Simulation summary

| Crystal | Case | Functional | Remark | ¹¹⁵In quadrupolar coupling constant C_Q [MHz] | Asymmetry ηQ of the quadrupole coupling tensor |
|---|---|---|---|---|---|
| amorphous InGaZnO4 | In atom (neighbours O at 2.03, 2.10, 2.13, 2.13 and 2.30 Å; nearest metal Ga at 2.89 Å; 2.46 Å from the defect) at interstitial H (charge +1; as a hydroxyl; nearest metals In at 2.5 Å, Ga at 2.5 Å, Zn at 2.5 Å, In at 2.5 Å and In at 3.0 Å) | HSE06 on r2SCAN geometries | such values missed their lab check, which had only other elements; a learned potential made the glass | 230 | 0.39 |